First-principles data

| Compound | Space group | Case | Theory | Theoretical band-gap energy [eV] | measured |
|---|---|---|---|---|---|
| CsKN₄NbV | F-43m, no. 216 | 1 + 1 superlattice | hybrid DFT (HSE06) | 1.9 | - |
| Cu₂O₄ScTl | P-3m1, no. 164 | 1 + 1 superlattice | DFT (r2SCAN) | 0.0 | - |
| CGeV₂ | P6₃/mmc, no. 194 | - | DFT (r2SCAN) | 0.0 | band gap 0 eV (MAX phase, a metal, no gap) |
| Ge₄HfTa₄TiZr₂ | P4mm, no. 99 | 2 + 2 superlattice | DFT (PBEsol) | 0.0 | - |
| K₂Rh₂S₃Se | Cm, no. 8 | - | hybrid DFT (HSE06) | 2.1 | - |
| vanadium monoboride | Pnma, no. 62 | - | LAK | 0.0 | VB (Cmcm): band gap 0 eV (metallic, no gap) |
| PdPtSi | P4/nmm, no. 129 | - | vdW-DF3-opt2 | 0.0 | - |
| anatase TiO2 | I41/amd | - | hybrid DFT (HSE06) | 3.7 | band gap 3.3 eV (anatase) |
| Au₄BiIn₂Sb | Amm2, no. 38 | 1 + 1 superlattice | DFT-LDA | 0.0 | - |
| SiGeS4 | Pc | 2 + 2 superlattice | evGW0@r²SCAN | 4.6 | - |
| Cl₂Cu₂IRb | P2₁/m, no. 11 | - | DFT (r2SCAN) | 2.5 | - |
| indium(I) sulfide | Cmcm, no. 63 | - | hybrid DFT (HSE06) | 0.0 | - |
| SnW₃ | Pm-3n, no. 223 | - | hybrid DFT (HSE06) | 0.0 | - |
| Sc2AuTl | P4/mmm | - | AM05 | 0.0 | - |
| NbSSe | P3m1, no. 156 | 2 + 2 superlattice | OFR2 | 0.0 | - |
| Ga₄LaMg | F-43m, no. 216 | - | rev-vdW-DF2 | 0.0 | - |